{"formula": "(10-10) surface of GaN with one NH2 group on each outermost gallium atom and one hydrogen atom on each outermost nitrogen atom", "case": "reaction N-GaMe2* + NH2 → N-GaMe(CH2)* + NH3 (hydrogen abstraction by a radical; following N-H* + GaMe3 → N-GaMe2* + CH4; the grafted Ga is bonded to one N and one NH2 of the surface), lateral cell size 0.99 nm²", "xc": "r2SCAN+rVV10", "TS bond length of the new N-H bond [Å]": 1.38, "TS bond length of the scissile C-H bond [Å]": 1.25, "TS imaginary frequency (lower bound) [cm-1]": 1061}